Task: estimate the r²SCAN+U result for Ni2PdF6 (space group #136).
Answer: electron mass (in the ab plane) 2.5 m_e

Q: What does r²SCAN+rVV10 give for InGeTe (space group #166)?
A: The mean Bader charge (In) is 0.66 e, the mean Bader charge (Ge) is -0.10 e and the mean Bader charge (Te) is -0.56 e.

Task: estimate the DFT (r2SCAN) result for BaMgPd2 (space group #166).
Answer: resistivity times mean free path along worst axis 34.1 ×10⁻¹⁶ Ω m²

Q: What does DFT (r2SCAN) give for BaY3(BO3)4 (space group R32)?
A: The electrons per atom (filled shells, Ba 5p) is 5.9, the band centre from the Fermi level (filled shells, Ba 5p) is -10.20 eV, the electrons per atom (filled shells, Y 4d) is 1.1, the band centre from the Fermi level (filled shells, Y 4d) is -3.10 eV, the electrons per atom (filled shells, B 2p) is 1.0 and the band centre from the Fermi level (filled shells, B 2p) is -4.12 eV.